Task: estimate the r²SCAN+rVV10 result for MnTi3S8 in R-3m.
Answer: electrons per atom (filled shells, Mn 3d) 5.3, band centre from the Fermi level (filled shells, Mn 3d) -3.81 eV, electrons per atom (filled shells, Ti 3d) 2.6, electrons per atom (filled shells, S 3p) 4.5 and band centre from the Fermi level (filled shells, S 3p) -3.11 eV

Task: estimate the r²SCAN+rVV10 result for Cs3PdBr5 in P4/mbm.
Answer: electrons per atom (filled shells, Cs 5p) 6.0, band centre from the valence band top (filled shells, Cs 5p) -6.92 eV, electrons per atom (filled shells, Pd 4d) 8.9, band centre from the valence band top (filled shells, Pd 4d) -1.49 eV, electrons per atom (filled shells, Br 4p) 5.6 and band centre from the valence band top (filled shells, Br 4p) -1.45 eV

Task: estimate the r²SCAN+U result for monoclinic Ba$_{2}$PbNpO$_{6}$ in C2/m, monoclinic.
Answer: electrons per atom (filled shells, Ba 5p) 5.9, band centre from the valence band top (filled shells, Ba 5p) -11.63 eV, electrons per atom (filled shells, Pb 6s) 1.8, band centre from the valence band top (filled shells, Pb 6s) -5.85 eV, electrons per atom (filled shells, Pb 6p) 1.0 and band centre from the valence band top (filled shells, Pb 6p) -3.46 eV

Task: estimate the r²SCAN result for rhombohedral LaYMg$_{6}$ in R$\bar{3}$m, rhombohedral.
Answer: electrons per atom (filled shells, La 5d) 3.6, band centre from the Fermi level (filled shells, La 5d) -1.49 eV, electrons per atom (filled shells, La 4f) 0.1, band centre from the Fermi level (filled shells, La 4f) -0.78 eV, electrons per atom (filled shells, Y 4d) 3.1 and band centre from the Fermi level (filled shells, Y 4d) -1.37 eV

Q: What does r²SCAN+rVV10 give for monoclinic CsRbGeOSeS in C2/m, monoclinic?
A: The electrons per atom (filled shells, Ge 4p) is 1.6, the band centre from the valence band top (filled shells, Ge 4p) is -4.58 eV, the electrons per atom (filled shells, O 2p) is 5.0, the band centre from the valence band top (filled shells, O 2p) is -3.12 eV, the electrons per atom (filled shells, Se 4p) is 4.9 and the band centre from the valence band top (filled shells, Se 4p) is -0.80 eV.

Task: estimate the r²SCAN result for monoclinic AcOsSi$_{2}$ in P2$_{1}$/m, monoclinic.
Answer: electrons per atom (filled shells, Si 3p) 2.7 and band centre from the Fermi level (filled shells, Si 3p) -3.47 eV

Q: What does r²SCAN give for tetragonal Y$_{4}$TiRh$_{5}$ in P4/mmm, tetragonal?
A: The electrons per atom (filled shells, Y 4d) is 2.0, the band centre from the Fermi level (filled shells, Y 4d) is -2.56 eV, the electrons per atom (filled shells, Ti 3d) is 2.7, the band centre from the Fermi level (filled shells, Ti 3d) is -2.61 eV, the electrons per atom (filled shells, Rh 4d) is 8.4 and the band centre from the Fermi level (filled shells, Rh 4d) is -2.62 eV.

Task: estimate the r²SCAN+rVV10 result for rhombohedral Cs$_{3}$K$_{3}$SrI$_{8}$ in R$\bar{3}$m, rhombohedral.
Answer: electrons per atom (filled shells, Cs 5p) 6.0, band centre from the valence band top (filled shells, Cs 5p) -6.96 eV, electrons per atom (filled shells, K 3p) 6.0, band centre from the valence band top (filled shells, K 3p) -12.23 eV, electrons per atom (filled shells, I 5p) 5.8 and band centre from the valence band top (filled shells, I 5p) -0.54 eV